Formula  System  Method  Remark  d(O–Si) [Å]  H···A hydrogen-bond length (accepted from O) [Å]  H···A hydrogen-bond length (accepted from N) [Å]
silanol-terminated SiO₂ (α-cristobalite, (101) face) with 4.9 single ≡Si–OH sites per nm²  surface O atom (bonded to Si; accepting an H bond from N, accepting an H bond from O; level with the adsorbate-free surface's top heavy atom) beside reacted Zr(NMe2)4 (turned into C8H26N4Zr (with H2 from the slab, on O)), at a coverage of 0.61/nm²  r2SCAN+rVV10  other products may be lower  1.57  1.78  1.57